| compound | symmetry | system | theory | remark | result |
|---|---|---|---|---|---|
| monoclinic TiTaSe4 | C2/m, No. 12 | - | GGA-PBEsol | - | DOS near EF (about ±0.4 eV) 0.414 states/eV per atom |
| Cs2CuAuCl6 | I4/mmm | (100) surface, 3.6 Å film | GGA-PBEsol | - | conduction band minimum below the vacuum level 4.99 eV |
| BaTiH4 | R-3m | (11-20) surface, 3.4 Å film | GGA-PBEsol | - | γ_surf 0.36 J m⁻² |
| MoPtNi4 | F-43m | Co substituting for Ni, 1 in 16 | HSE | - | DOS near EF (about ±0.4 eV) 0.550 states/eV per atom |
| hexagonal BeY3CrS7 | P6_3, No. 173 | - | r²SCAN | not the ground state | unit-cell edge length a 9.579 angstrom; unit-cell edge length c 6.048 angstrom |
| β-aluminium titanate | Cmcm, No. 63 | - | RS-DDH | - | calculated maximum gap around the Fermi energy 5.708 eV; calculated HOMO-LUMO energy gap ΔEHL 5.708 eV |
| tetragonal TiPd2 | I4/mmm, No. 139 | lithium substituting for palladium (LiPd), 1 in 18 | r2SCAN+rVV10+SOC | - | substitutional energy 0.53 eV |
| Fe2HfF8 | I-42m | (110) surface, 7.0 Å film | r2SCAN+rVV10 | - | total magnetic moment per atom 0.73 μ_B/atom |
| tetragonal Ga3Al3P4As2 | P-4m2, No. 115 | tin substituting for gallium (SnGa) (next to 4 As), 1 in 12 | r²SCAN | - | unit-cell edge length a 3.933 angstrom; unit-cell edge length c 16.62 angstrom; ⟨d⟩ from the doped site to its 4 NNs 2.607 angstrom; change in average atomic volume 1.107 % |
| cubic ZrMn4In | F-43m, No. 216 | niobium substituting for zirconium (NbZr), 1 in 4 | HSEsol | doubtful: the result may owe much to the strain of another method's geometry | DOS near EF (about ±0.4 eV) 0.432 states/eV per atom; spin polarization ratio near the Fermi energy 5.59 %; net spin magnetisation per cell 53.08 Bohr magnetons; maximum site-projected spin moment 3.587 Bohr magnetons |
| tetragonal Sc3Ru2Al | P4/mmm, No. 123 | - | r²SCAN | - | formation energy per atom -0.64 eV per atom |
| rhombohedral Mg2HfSnO6 | R3, No. 146 | - | HSE | - | calculated maximum gap around the Fermi energy 5.740 eV; calculated HOMO-LUMO energy gap ΔEHL 5.740 eV |
| Ca2AgCu2 | C2/c | - | r²SCAN | - | DOS near EF (about ±0.2 eV) 0.413 states/eV per atom |
| (100) orthorhombic Ti5Sn surface | Cmmm, No. 65 | 6.0 Å film | GGA-PBEsol | - | calculated electronic band gap 0.00 eV |
| SrYGa4 | I-4m2 | (100) surface, 6.3 Å film | r²SCAN | - | E_vac − EF 3.65 eV |
| orthorhombic TiSiC2 | Pmc2_1, No. 26 | - | WC | doubtful: it includes the strain energy of another functional's geometry | formation energy per atom -0.13 eV per atom |
| orthorhombic Ti2VSi2Ge | Cmmm, No. 65 | - | r2SCAN+rVV10 | - | V/N 14.2 Å3/atom |
| (100) orthorhombic RbLiBr2 surface | Immm, No. 71 | 6.4 Å film | vdW-DF3-opt2 | doubtful: it includes the strain energy of another functional's geometry | γ_surf 0.33 J m⁻² |
| NbMoS2Se2 | Cm | - | r2SCAN+D3(BJ) | - | unit-cell edge length a 12.44 angstrom; b 3.326 angstrom; unit-cell edge length c 5.771 angstrom; ρ 5.786 g/cm³; average distance from each atom to its closest neighbor 2.460 angstrom; angle β between the conventional lattice vectors a and c 98.91 ° |
| (001) tetragonal NiCu surface | I4_1/amd, No. 141 | 5.2 Å film | PBEsol+DMFT | - | largest long-lived d-shell local moment in the paramagnetic state 0.686 Bohr magnetons; largest instantaneous d-shell moment m_inst 1.016 Bohr magnetons; quasi-particle mass in units of the bare band mass 4.402 |
| CuNiSbS3 | P212121 | (010) surface, 3.7 Å film | r²SCAN | - | ionization energy 5.33 eV |
| monoclinic HfSnS2Se2 | C2, No. 5 | phosphorus substituting for sulfur (PS) (3-fold site), 1 in 8 | GGA-PBEsol | - | calculated HOMO-LUMO energy gap ΔEHL 0.000 eV |
| (010) monoclinic Fe3Si4 surface | C2/m, No. 12 | 7.2 Å film | r2SCAN+rVV10 | - | E_vac − EF 4.68 eV |
| MgZr6Sn | P-6m2 | neutral Zr vacancy (site 2 of 2), 24-atom cell | r²SCAN | - | DOS near EF (about ±0.4 eV) 0.929 states/eV per atom |